Computed values

## KSbSTe (P21/m)
MACE-MPA-0 (machine-learned potential) results
formation energy: -0.61 eV per atom

## MnNiAl2 (P4/mmm)
MACE-MPA-0 (machine-learned potential) results
formation energy: -0.48 eV per atom

## Sn2CdGeSeSTe2 (Pm), 2 + 2 superlattice
HSE06 results
remark: doubtful: it includes the strain energy of another functional's geometry
formation energy: -0.28 eV per atom

## U2BiSbTe2 (P2_1/m), 2 + 2 superlattice
PBEsol results
formation energy: -0.38 eV per atom

## Ca2Mn2SbAsH2 (P2_1/m), 2 + 2 superlattice
SevenNet-l3i5 (machine-learned potential) results
remark: not the ground state
formation energy: -0.35 eV per atom

## LuTaN2 (P6_3/mmc)
AM05 results
remark: doubtful: it includes the strain energy of another functional's geometry
formation energy: -1.81 eV per atom

## BaSr2TeSe2 (Cc)
HSE06 results
formation energy: -2.15 eV per atom

## LaPdAl2 (Cmcm)
r2SCAN results
formation energy: -0.78 eV per atom